Formula, Space group, Method, Bulk modulus [GPa]
Ti6Bi2N, No. 164, PET-OMAD-S (machine-learned potential), 111
BaFeCoP2, I-4m2, r²SCAN, 101
Ba4SiGe, No. 166, GGA-PBEsol, 23
Ta3WMo2, No. 123, GGA-PBEsol, 251
Zr2AuAg, No. 99, PET-OMAD-S (machine-learned potential), 122
HgZn4S3Te2, Cm, GGA-PBEsol, 61
MgSc2Co, P4/mmm, PET-OMat-S (machine-learned potential), 62
AlIn2GaN4, No. 82, MACE-MPA-0 (machine-learned potential), 137
La2Pt2GaGe5, No. 38, SevenNet-l3i5 (machine-learned potential), 98
Cr3Mn4, No. 139, SevenNet-l3i5 (machine-learned potential), 373
NaLi3S4, C222, GGA-PBEsol, 27
Cu2MoWO7, P-1, GGA-PBEsol, 76